DFT results

crystal & space group & case & method & remark & result & measured \\
\hline
InAs & Cmcm & - & SCAN & doubtful: it includes the strain energy of another functional's geometry & E$_{f}$ -0.09 eV/atom & InAs (F-43m): formation enthalpy = -58.6 kJ/mol (298 K) \\
Y4BiAsO4 & C2/m & - & MACE-MPA-0 (machine-learned potential) & - & cell volume per atom 19.5 Å³ per atom & - \\
Sn5SbAs6 & Cm & -1% biaxial strain in the (100) plane & PET-OMAD-S (machine-learned potential) & - & ΔE vs. the undeformed cell 0.836 meV/atom; direction-averaged in-plane stress σ$_{ip}$ (positive for tension) -0.555 GPa & - \\
MgZnSi2O6 & Pmc21 & - & SevenNet-l3i5+D3(BJ) (machine-learned potential) & - & E$_{f}$ -2.41 eV/atom & - \\
trigonal TaWS$_{3}$Se & P3m1 & - & r2SCAN+D3(BJ) & - & cell parameter a 3.279 Å; cell parameter along the c axis 12.44 Å; ρ 7.742 g/cm³; mean nearest-neighbour (NN) spacing 2.456 Å & - \\
TaVSe5 & Pm & - & PBE+D3(BJ) & - & cell volume per atom 25.4 Å³ per atom & - \\
tetragonal SiGeO$_{4}$ & I4$_{1}$md & +2% uniaxial strain along [001], other dimensions held & HSE06@PBE & - & calculated band gap 4.61 eV & - \\
tetragonal ScZnGaC$_{2}$ & P-4m2 & - & MACE-MPA-0 (machine-learned potential) & - & E$_{f}$ 0.41 eV/atom & - \\